We ran r²SCAN on HSE06 geometries on a Li_Al center in wurtzite AlN [P63mc] (charge 0, spin 1, about Cs symmetry, nucleus: Al with 4 N at 1.87 to 1.89 Å, 1.89 Å from the atom with the most spin, mean of 2 alike) (remark: the isotropic part lacks core polarization) and found that its isotropic component of the aluminum-27 hyperfine interaction is -13.5 MHz and its axial part b of the aluminum-27 hyperfine interaction (A∥ = A_iso + 2b) is 0.46 MHz.
We ran PBEsol on HSE06 geometries on a Co_Al center in alpha-Al2O3 [R-3c] (charge -2, spin 1, about C3 symmetry, nucleus: Al with 6 O at 1.90 to 1.93 Å, 2.6 Å from the atom with the most spin) (remark: the isotropic part lacks core polarization) and found that its isotropic component of the aluminum-27 hyperfine interaction is -1.76 MHz and its axial part b of the aluminum-27 hyperfine interaction (A∥ = A_iso + 2b) is 0.93 MHz.